formula & space group & system & theory & remark & result \\
\hline
diamond cubic Si & Fd-3m & Au on Si's site next to Sb on Si's site, net spin 2 μB at charge 0 and 1 μB at charge -1 & DFT (r2SCAN) & the spin is unsure & mass-weighted displacement ΔQ between the charge states (0/-1) 2.59 amu^½ Å; largest displacement of an atom between the charge states (0/-1) 0.13 Å \\
IGZO (InGaZnO4) & P2/m, monoclinic & N–Al defect pair (N_O–Al_Ga), Ga and Zn ordered in rows, charge +2, C1 but nearly Cs symmetry, atom: the defect's N, with 1 O, 1 Al and 2 Zn as neighbours & DFT (r2SCAN) & the defect has a further local mode, which wasn't calculated & on-site force constant (stiffest axis, with all other atoms held) 28.4 eV/Å²; on-site force constant (middle axis, with all other atoms held) 21.6 eV/Å²; on-site force constant (softest axis, with all other atoms held) 7.00 eV/Å² \\
wurtzite AlN doped with 16.7% In on the cation sites, with the dopants aligned in continuous columns along the c axis & - & σ = 0, Al40In8N48 supercell, monodomain & hybrid DFT (HSE06) & not checked against measurements & elastic constant C11 368 GPa; elastic constant C12 136 GPa; elastic constant C13 106 GPa; elastic constant C33 360 GPa; elastic constant C44 107 GPa \\
gas-phase reaction AlCl2(O2CH) → AlHCl2 + CO2 & - & - & transition-state theory on ωB97M(2)//PBE0-D3(BJ) & not checked against measurements & log10 of the high-pressure rate constant in s⁻¹ (200 °C) -7.4; log10 of the high-pressure rate constant in s⁻¹ (300 °C) -3.7; log10 of the high-pressure rate constant in s⁻¹ (400 °C) -1.1 \\
(0001) graphite surface & - & one impact of a neutral 30 eV Ar atom, normally incident, aimed 0.70 Å from one top-layer C atom and 0.72 Å from another, substrate temperature 0 K, depths relative to the highest substrate atom, negative above it & r2SCAN molecular dynamics & one trajectory, not a mean & kinetic energy of the projectile (at 1.1 fs) 30.02 eV; kinetic energy of the projectile (at 6.5 fs) 29.67 eV; kinetic energy of the projectile (at 12 fs) 26.90 eV; kinetic energy of the projectile (at 18.1 fs) 16.15 eV; kinetic energy of the projectile (at 21.2 fs) 9.65 eV; kinetic energy of the projectile (at 38.4 fs) 0.03 eV \\
gas-phase dissociative electron attachment e⁻ + n-Si4H10 → SiH3SiH2SiH2 + SiH3⁻ & - & parent molecule: tetrasilane & B2GP-PLYP-D3(BJ)//ωB97X-D3(BJ) & not checked against measurements & thermochemical threshold energy at 0 K 1.89 eV \\
S segregated at the Σ9 (114)[1-10] symmetric tilt grain boundary in fcc Rh & - & one segregated atom for every 1.23 nm² of boundary & DFT (r2SCAN) & not checked against measurements; the host has moments that may be an artifact; the fracture surfaces are metastable & free-surface segregation energy from a substitutional site in bulk Rh (negative if bound) (solute at its most stable site on either fracture surface) -4.07 eV \\
one Ir atom adsorbed on the Cu(111) slab with an applied equibiaxial tensile strain of 1.5% & - & - & r2SCAN+rVV10 & functionals disagree on its spin & distance to the nearest Cu atom (at its lowest site) 2.33 Å; height above the clean surface's outermost atom (at its lowest site) 1.71 Å; Bader charge (at its lowest site) -0.43 e; magnitude of its Hirshfeld spin moment (at its lowest site) 1.05 μB \\